Computed values

compound; space group; case; theory; remark; result
trigonal ordered Ge₀.₇₅Si₀.₂₅O₂; No. 154; -; G0W0 from r2SCAN, before the exciton; -; one-shot GW bandgap before subtracting the exciton binding energy 7.32 eV
monoclinic Pd₆Ni₃Te; No. 12; double counting: fixed, bands: r2scan, kelvin: 600; r2SCAN+DMFT at 600 K with a fixed double counting, paramagnetic; -; "theoretical paramagnetic-phase band gap from dynamical mean-field theory 0.0 eV; maximum persistent local moment μ_loc (one Cartesian component, paramagnetic DMFT) 0.58 μ_B; largest instantaneous local magnetic moment along one axis from DMFT 1.06 μ_B"
Nd2Fe2O3Se2; I4/mmm; -; r2SCAN; -; "ρ 6.65 g cm⁻³; energy relative to competing phases 46 meV per atom"
Bi2FePdO6; P1; -; r2SCAN+U+rVV10; -; "largest site-resolved magnetic moment 3.87 μ_B; volume magnetization μ_0M 0.00 T; E(lowest non-FM order) − E(FM) -171 meV per magnetic atom"
LiCoRuO4; Imma; -; r2SCAN; -; bulk modulus K 152 GPa
Ag2InAlO4; Pbcn; -; r2SCAN; -; "ρ 6.88 g cm⁻³; energy relative to competing phases 36 meV per atom; cohesive energy per atom 4.56 eV/atom"
monoclinic FeLa₂Te₄; No. 11; -; r2SCAN+rVV10; the magnetic order is undecided; "largest site-resolved magnetic moment 2.87 μ_B; volume magnetization μ_0M 0.17 T; abs(P(E_F)) 18 %; E(lowest non-FM order) − E(FM) 0.0 meV per magnetic atom"
Ag2AlSn3Ge3; P-3m1; -; r2SCAN; -; formation energy from the elements 0.0 eV/atom
Y2Cu4As5; I4/mmm; no spin; r2SCAN+rVV10; -; theoretical bandgap energy 0.0 eV
Sc2NbO5; P1; -; r2SCAN; -; formation energy from the elements -3.4 eV/atom
monoclinic OsSe₆; No. 15; -; r2SCAN+rVV10; -; cell volume per atom 24 Å3/atom
cubic ordered InSb₀.₂₅As₀.₇₅; No. 215; -; r2SCAN+rVV10; -; bulk modulus K 56 GPa
ScIr6SnB; F-43m; -; r2SCAN; -; "ρ 16.96 g cm⁻³; energy relative to competing phases 30 meV per atom; cohesive energy per atom 6.73 eV/atom; DOS at E_F 0.31 per eV per atom"
monoclinic ZrScAg₃Te₅; No. 12; -; r2SCAN+rVV10; -; total magnetic moment per atom 0.0 μB/atom
orthorhombic MnCuSiO₄; No. 22; -; r2SCAN+U; -; bulk modulus K 128 GPa
tetragonal CuNi₃; No. 139; -; r2SCAN; -; total magnetic moment per atom 0.5 μB/atom
tetragonal Al₂CoSe₄; No. 82; -; r2SCAN+rVV10; -; "largest site-resolved magnetic moment 2.38 μ_B; volume magnetization μ_0M 0.00 T; E(lowest non-FM order) − E(FM) -10 meV per magnetic atom"
monoclinic ordered FeGe₀.₅Si₀.₅; No. 4; -; r2SCAN; -; "shear modulus μ 105 GPa; Young's modulus E 257 GPa"
monoclinic ReW₂CrSrNa₃O₁₂; No. 13; -; r2SCAN+U; -; "magnetisation with non-collinear order allowed 0.07 T; net magnetisation per magnetic atom with non-collinear spins allowed 0.71 μ_B"
orthorhombic IrCo; No. 62; -; r2SCAN; -; total magnetic moment per atom 1.0 μB/atom
monoclinic VRhS₃; No. 11; -; r2SCAN+rVV10; -; total magnetic moment per atom 0.0 μB/atom
monoclinic B₅C₂; No. 5; -; r2SCAN; -; "shear modulus μ 291 GPa; Young's modulus E 639 GPa"
orthorhombic LiK₂CsGe₄ (010) surface; No. 62; -; r2SCAN; perhaps lowered by a distortion; surface energy σ 0.3 J/m2
triclinic Ta₂FeS₆; No. 2; non-spin-polarized; r2SCAN+rVV10; -; "ρ 5.92 g cm⁻³; cohesive energy per atom 5.41 eV/atom"
Ba3FeTiN4; P2/c; -; r2SCAN; -; total magnetic moment per atom 0.0 μB/atom
tetragonal Co₂Nb; No. 139; -; r2SCAN+rVV10; -; "largest site-resolved magnetic moment 1.69 μ_B; volume magnetization μ_0M 0.00 T; abs(P(E_F)) 0.00 %; E(lowest non-FM order) − E(FM) -7.9 meV per magnetic atom"
tetragonal Pb₂F₃; No. 123; -; r2SCAN+rVV10; -; total magnetic moment per atom 0.0 μB/atom
orthorhombic NiCa₄O₅; No. 31; -; r2SCAN+U; -; total magnetic moment per atom 0.0 μB/atom
TaN2; C2/m; -; r2SCAN+rVV10; -; formation energy from the elements -1.1 eV/atom
rhombohedral MoMn₃O₆; No. 148; -; r2SCAN; -; "ρ 5.18 g cm⁻³; energy relative to competing phases 80 meV per atom; cohesive energy per atom 5.26 eV/atom"
orthorhombic PbGe₂O₆ (011) surface; No. 18; -; r2SCAN; -; surface energy σ 1.2 J/m2
Ca4TiO5; R-3m; -; r2SCAN+U; -; formation energy from the elements -3.1 eV/atom